Bi5/H-Si(111), with one H on every top Si atom, minimum-energy configuration found, non-reacted with the surface by r2SCAN+rVV10 (remark: this method missed its lab check) => binding energy per atom against free atoms (positive if bound) 1.95 eV, energy to split into adsorbed clusters of 3 and 2 atoms 2.46 eV
a 4-atom Ni cluster on monolayer MoS2, lowest form found, unreacted with the surface by HSE06+D3(BJ)//r2SCAN+rVV10 (remark: the same calculation in r2SCAN+rVV10 missed its lab check) => binding energy per atom against free atoms (positive if bound) 2.50 eV, energy to split into adsorbed clusters of 2 and 2 atoms 0.24 eV
2-atom Ni cluster on the bare MgO(100) surface, minimum-energy configuration found, non-reacted with the surface by rev-vdW-DF2 (remark: the same calculation in r2SCAN+rVV10 missed its lab check; the program warned about an electronic state) => binding energy per atom against free atoms (positive if bound) 2.37 eV
a 2-atom Sn cluster on hydroxylated α-Al2O3(0001), with 15.3 bridging OH per nm², lowest form found, unreacted with the surface by PBEsol (remark: the same calculation in r2SCAN+rVV10 missed its lab check; the program warned about an electronic state) => binding energy per atom against free atoms (positive if bound) 2.17 eV
2-atom Co nanocluster on a single-layer 1T-PtSe2 nanosheet, minimum-energy configuration found, non-reacted with the surface by HSE06+D3(BJ)//r2SCAN+rVV10 (remark: the same calculation in r2SCAN+rVV10 missed its lab check; rests on an intact structure that is metastable against reacting with the surface) => binding energy per atom against free atoms (positive if bound) 1.79 eV
4-atom Sn cluster on the W(110) surface, minimum-energy configuration found, non-reacted with the surface by PBEsol (remark: the same calculation in r2SCAN+rVV10 missed its lab check; the program warned about an electronic state) => binding energy per atom against free atoms (positive if bound) 4.90 eV
Sb_4 on single-layer WSe2, minimum-energy configuration found, non-reacted with the surface by r2SCAN+rVV10 in VASP (remark: this method missed its lab check) => binding energy per atom against free atoms (positive if bound) 2.39 eV
a 2-atom Mn cluster on bare Ge(100), with buckled dimers (p(2×2)), lowest form found, including any reaction with the surface by r2SCAN+rVV10 (remark: this method missed its lab check; it reacts with the surface, and a lower structure may well be missing; its magnetic state differs between methods) => binding energy per atom against free atoms (positive if bound) 2.85 eV
3-atom Ni nanocluster on a single-layer 1T-HfS2 nanosheet, minimum-energy configuration found, non-reacted with the surface by rev-vdW-DF2 (remark: the same calculation in r2SCAN+rVV10 missed its lab check; the program warned about an electronic state) => binding energy per atom against free atoms (positive if bound) 4.13 eV
adsorbed manganese cluster of 6 atoms on clean monoclinic HfO2(-111), minimum-energy configuration found, non-reacted with the surface by rev-vdW-DF2 (remark: the same calculation in r2SCAN+rVV10 missed its lab check; the program warned about an electronic state; a cluster changed between flat and heaped in this method; the flat form isn't level) => binding energy per atom against free atoms (positive if bound) 2.35 eV, energy to split into adsorbed clusters of 4 and 2 atoms 2.68 eV, energy to split into adsorbed clusters of 3 and 3 atoms 3.52 eV
a 3-atom Nb cluster on monolayer h-BN, lowest form found, unreacted with the surface by PBEsol (remark: the same calculation in r2SCAN+rVV10 missed its lab check; the program warned about an electronic state) => binding energy per atom against free atoms (positive if bound) 4.50 eV
Sn_4 supported on the 0.25 ML (2×2) phase of hcp-bound O on Ru(0001), minimum-energy configuration found, non-reacted with the surface by PBEsol (remark: the same calculation in r2SCAN+rVV10 missed its lab check; the program warned about an electronic state) => binding energy per atom against free atoms (positive if bound) 4.40 eV